Computed values

1. prereaction complex for the ligand exchange Ga(C₂H₅)₃(g) + SiH₃N(CH₃)₂(g) → Ga(N(CH₃)₂)(C₂H₅)₂(g) + SiH₃CH₂CH₃(g), singlet spin state: PW6B95-D3(BJ)//ωB97X-D3(BJ) (remark: not checked against measurements) enthalpy relative to the separated reactants at 298 K -61.7 kJ/mol
2. reactant complex of the gas-phase silylation Cu(P(CH3)3)(acac) + Si2H6 → Cu(P(CH3)3)(SiH3) + SiH3OC(CH3)(CHC(CH3)(O)), singlet; acac: acetylacetonate: ωB97M-V//ωB97X-D3(BJ) (remark: not checked against measurements) enthalpy relative to the separated reactants at 298 K -28.1 kJ/mol
3. product-complex minimum on the gas-phase potential energy surface for the protolysis TiHBr₃ + H₂ → TiH₂Br₂ + HBr, singlet spin state: PW6B95-D3(BJ)//ωB97X-D3(BJ) (remark: not checked against measurements) enthalpy relative to the separated reactants at 298 K 164.9 kJ/mol
4. the product complex of the gas-phase ligand exchange RhH2Cl + BH3 → RhH3 + BH2Cl, singlet: PBE0-D3(BJ)//ωB97X-D3(BJ) (remark: not checked against measurements) enthalpy relative to the separated reactants at 298 K -197.5 kJ/mol
5. initial complex formed between PtCl₂(CO) and HF in the gas phase before the oxidative-addition step that yields PtHCl₂F(CO), singlet spin state: r²SCAN-D4//ωB97X-D3(BJ) (remark: not checked against measurements) enthalpy relative to the separated reactants at 298 K -77.2 kJ/mol
6. the reactant complex of the gas-phase abstraction Si(CH3)3(N(CH3)2) + Cl → Si(CH3)3(N(CH2)(CH3)) + HCl, doublet: ωB97M-V//ωB97X-D3(BJ) (remark: not checked against measurements) enthalpy relative to the separated reactants at 298 K -96.3 kJ/mol
7. reactant complex of the gas-phase ligand exchange Cu(dmap)2 + BCl3 → Cu(dmap)Cl + BCl2OCH(CH2N(CH3)2)(CH3), doublet; dmap: 1-dimethylamino-2-propoxide: r²SCAN-D4//ωB97X-D3(BJ) (remark: not checked against measurements) enthalpy relative to the separated reactants at 298 K -162.9 kJ/mol
8. product complex in the RhCl₂ + GeH₃Cl abstraction channel of the gas-phase RhCl₃ + GeH₃ reaction, spin multiplicity 2: PBE0-D3(BJ)//ωB97X-D3(BJ) (remark: not checked against measurements; a ground state's spin is unsure) enthalpy relative to the separated reactants at 298 K -272.8 kJ/mol
9. product complex of the gas-phase ligand exchange Hf(N(CH3)2)4 + Al(CH3)3 → Hf(N(CH3)2)3(CH3) + Al(N(CH3)2)(CH3)2, singlet spin state: r²SCAN-D4//ωB97X-D3(BJ) (remark: not checked against measurements) enthalpy relative to the separated reactants at 298 K -156.1 kJ/mol